mu-Nb7Fe6, (10-11) facet, 4.2 Å slab by r²SCAN => magnetic moment 1.1 Bohr magnetons per atom
Rh2Co, (0001) thin film, approximately 13 Å thick, {111} in cubic notation, with silver replacing the outermost rhodium by r²SCAN (remark: doubtful) => magnetic moment 0.9 Bohr magnetons per atom
Zr2MnRh (space group P4/mmm), (110) surface, 11.3 Å film by r²SCAN => magnetic moment 0.5 Bohr magnetons per atom
FePt3Ga (space group C2/c, #15), (100) facet, 6.5 Å slab by r2SCAN+rVV10 => magnetic moment 0.8 Bohr magnetons per atom
Mn2TiS4 (space group Cm, #8) by GAM => magnetic moment 0.9 Bohr magnetons per atom
Pt4NiCu5 (space group C2/m, #12), (100) facet, 13.0 Å slab by HSE => magnetic moment 0.2 Bohr magnetons per atom
TiMnSb (space group P4/nmm, #129), (100) facet, 10.2 Å slab by BLYP (remark: doubtful) => magnetic moment 0.2 Bohr magnetons per atom
Fe2CoPt3 (space group P2/m, #10) by r2SCAN+rVV10 => magnetic moment 1.6 Bohr magnetons per atom
MnFe2PtNi2 (space group P4mm, #99), (110) facet, 5.6 Å slab by N12 (remark: not the ground state) => magnetic moment 1.8 Bohr magnetons per atom
MoCo5 (space group P-62m), (10-10) surface, 7.5 Å film by LDA => magnetic moment 0.8 Bohr magnetons per atom
CoNi3Cu2 (space group Pmn21), (100) surface, 7.4 Å film by HSE => magnetic moment 0.7 Bohr magnetons per atom
Co3Tl2O8 (space group C2/m, #12) by r2SCAN+rVV10 => magnetic moment 0.1 Bohr magnetons per atom
VNbO4 (space group I4_1/a, #88), (001) facet, 10.1 Å slab by HSE => magnetic moment 0.3 Bohr magnetons per atom
LaPdMnGe2 (space group I-4m2, #119) by HISS => magnetic moment 0.9 Bohr magnetons per atom
Co3Cu4 (space group I4mm, #107) by GGA-PBEsol => magnetic moment 0.7 Bohr magnetons per atom
Y8RuCu2, (110) film, about 10 Å thick (on the ordered crystal's own axes), with Lu for the outermost Y by GGA-PBEsol => magnetic moment 0.0 Bohr magnetons per atom